Simulation summary

1. IrNi3 (space group P4/mmm, #123), point defect In_{Ir}, sublattice concentration 1/8: PBEsol DOS near E_F (about ±0.4 eV) 1.667 states/eV per atom, spin polarization near E_F -17.71 %, total spin moment m_s of the cell 7.332 μ_B, highest spin magnetic moment among all atomic sites 0.550 μ_B